Computed values

[BEEF-vdW] ScZr2Bi in Cmcm: density of electronic states g(E) within roughly 0.2 eV on either side of the Fermi level = 0.970 states/eV per atom
[HSE06] Nb2IrPd, film with its surfaces parallel to the (110) planes, t ≈ 8 Å, outermost Nb atoms replaced with V: density of electronic states g(E) within roughly 0.2 eV on either side of the Fermi level = 0.489 states/eV per atom
[r²SCAN] tetragonal LaAuZn2Ge(100) in I4mm, 8.5 Å thick: density of electronic states g(E) within roughly 0.2 eV on either side of the Fermi level = 0.457 states/eV per atom
[WC] tetragonal FePd3 in I4/mmm: density of electronic states g(E) within roughly 0.2 eV on either side of the Fermi level = 0.742 states/eV per atom, average Fermi velocity = 3.067 10⁵ m/s, spin polarization near the Fermi level = -42.11 %, maximum local spin moment = 3.263 μB [experiment: FePd3 (Cu3Au type, Pm-3m): ordered moment 2.7 μB (for Fe)]
[r²SCAN] SrPtAuSn2, film with its surfaces parallel to the (100) planes, approximately 9 Å thick, indexed in the ordered unit cell, with Pb on the outermost Sn sites (remark: doubtful): density of electronic states g(E) within roughly 0.2 eV on either side of the Fermi level = 0.472 states/eV per atom
[PBEsol] tetragonal LaOsGe3(100) in I4mm, 17.7 Å thick: density of electronic states g(E) within roughly 0.2 eV on either side of the Fermi level = 0.419 states/eV per atom
[r²SCAN] wilkmanite (Ni3Se4), (001) facet, 10.5 Å thick: density of electronic states g(E) within roughly 0.2 eV on either side of the Fermi level = 0.663 states/eV per atom
[r²SCAN] VMo2CrN4 in P3m1, (11-20) surface, 5.5 Å film: density of electronic states g(E) within roughly 0.2 eV on either side of the Fermi level = 0.650 states/eV per atom
[HSEsol] orthorhombic Ti3GeC(110) in Cmcm, 6.0 Å thick: density of electronic states g(E) within roughly 0.2 eV on either side of the Fermi level = 0.411 states/eV per atom
[HSE06] Fe4Pd3Ni in C2/m, (010) surface, 5.4 Å film: density of electronic states g(E) within roughly 0.2 eV on either side of the Fermi level = 0.311 states/eV per atom, spin polarization near the Fermi level = -23.26 %, maximum local spin moment = 3.451 μB
[HSE06] trigonal LiSrZnF6(11-20) in P312, 10.3 Å thick: density of electronic states g(E) within roughly 0.2 eV on either side of the Fermi level = 0.590 states/eV per atom
[r²SCAN] monoclinic CoCu7(010) in P21/m, 3.7 Å thick: density of electronic states g(E) within roughly 0.2 eV on either side of the Fermi level = 0.334 states/eV per atom
[r²SCAN+D3(BJ)-ATM] tetragonal Sr2CuOsO6 in I4/m: density of electronic states g(E) within roughly 0.2 eV on either side of the Fermi level = 0.330 states/eV per atom, spin polarization near the Fermi level = 69.42 %, maximum local spin moment = 0.828 μB
[HISS] Mg4PtSi2 in R-3m: density of electronic states g(E) within roughly 0.2 eV on either side of the Fermi level = 0.322 states/eV per atom
[HSE06] rhombohedral SrAgBi(11-20) in R-3m, 7.5 Å thick: density of electronic states g(E) within roughly 0.2 eV on either side of the Fermi level = 0.184 states/eV per atom
[HSE06] V2GaC MAX phase(10-10), 12.6 Å thick: density of electronic states g(E) within roughly 0.2 eV on either side of the Fermi level = 0.477 states/eV per atom
[optB88-vdW] Au5Sn4 in I4/m: density of electronic states g(E) within roughly 0.2 eV on either side of the Fermi level = 0.420 states/eV per atom
[r²SCAN-L] MgAg3ZnGa in P21/m, (100) surface, 22.2 Å film: density of electronic states g(E) within roughly 0.2 eV on either side of the Fermi level = 0.303 states/eV per atom
[r²SCAN] orthorhombic Hf2ZrO(100) in Pnna, 8.3 Å thick: density of electronic states g(E) within roughly 0.2 eV on either side of the Fermi level = 0.892 states/eV per atom
[MS-PBEl] monoclinic Ca2Pd6Ga(001) in C2/m, 17.6 Å thick: density of electronic states g(E) within roughly 0.2 eV on either side of the Fermi level = 0.409 states/eV per atom
[HSE06] cubic MgRh4Se8(001) in F-43m, 10.4 Å thick: density of electronic states g(E) within roughly 0.2 eV on either side of the Fermi level = 0.424 states/eV per atom
[r²SCAN] hexagonal Pt2Te(0001) in P63/mmc, 8.7 Å thick: density of electronic states g(E) within roughly 0.2 eV on either side of the Fermi level = 0.465 states/eV per atom
[LDA] tetragonal WPt4Cu3(100) in I4/mmm, 7.8 Å thick: density of electronic states g(E) within roughly 0.2 eV on either side of the Fermi level = 0.716 states/eV per atom
[v2-sregTM] tetragonal IrAl3(100) in P42/mnm, 9.8 Å thick: density of electronic states g(E) within roughly 0.2 eV on either side of the Fermi level = 0.415 states/eV per atom